Simulation summary

- monoclinic ordered Mg<sub>0.4</sub>Cd<sub>0.6</sub>Se (Cm), Sb atom occupying a Se lattice site (Sb<sub>Se</sub>) (site 1 of 5), 1 of 15 replaced: GGA-PBEsol (remark: doubtful) substitution energy 2.60 eV